Computed values

Q: What does GGA-PBEsol give for diffusion of the pair of substitutional Al and a vacancy on Si sites along the (110) twin boundary in MnP-type NiSi (remark: not checked against measurements)?
A: The defect segregation energy, E_seg, from the NiSi bulk to the boundary (negative for attraction) is -1.00 eV.